{"compound": "transfer of one O atom from adsorbed CH3C(O)2CHC(CH3)O to the Mo(111) surface to leave adsorbed acetylacetonate", "system": "acac: acetylacetonate", "method": "non-spin-polarized r2SCAN+rVV10//rev-vdW-DF2 in VASP", "remark": "the same calculation in rev-vdW-DF2 missed its lab check; these minima needn't be the lowest", "E_a (forward, from the last local minimum before the TS) [eV]": 0.211, "reverse E_a from the product-side minimum next to the TS [eV]": 0.189}
{"compound": "CH3C(CH)C(CH3)CHO(a) → CH3C(C)C(CH3)CHO(a) + H(a) on the Ru(10-15) facet", "method": "non-spin-polarized r2SCAN+rVV10//rev-vdW-DF2", "remark": "the same calculation in rev-vdW-DF2 missed its lab check; these minima needn't be the lowest", "E_a (forward, from the last local minimum before the TS) [eV]": 0.067, "reverse E_a from the product-side minimum next to the TS [eV]": 0.794}
{"compound": "cleavage of adsorbed Al(CH3)2ClI into adsorbed Al(CH3)2I and Cl on Al3Sc(111)", "method": "non-spin-polarized r2SCAN+rVV10//rev-vdW-DF2 in VASP", "remark": "the same calculation in rev-vdW-DF2 missed its lab check; these minima needn't be the lowest", "E_a (forward, from the last local minimum before the TS) [eV]": 0.336, "reverse E_a from the product-side minimum next to the TS [eV]": 0.474}
{"compound": "CNH2(a) → CNH(a) + H(a) on the Rh(111) facet", "method": "non-spin-polarized r2SCAN+rVV10//rev-vdW-DF2", "remark": "the same calculation in rev-vdW-DF2 missed its lab check; these minima needn't be the lowest", "E_a (forward, from the last local minimum before the TS) [eV]": 1.390, "reverse E_a from the product-side minimum next to the TS [eV]": 1.003}
{"compound": "reaction Al(Me-amd)I* → Al(Me-amd)* + I* on NiAl(110)", "system": "Me-amd: N,N'-dimethylacetamidinate", "method": "non-spin-polarized r2SCAN+rVV10//rev-vdW-DF2 in VASP", "remark": "the same calculation in rev-vdW-DF2 missed its lab check; these minima needn't be the lowest", "E_a (forward, from the last local minimum before the TS) [eV]": 0.097, "reverse E_a from the product-side minimum next to the TS [eV]": 0.120}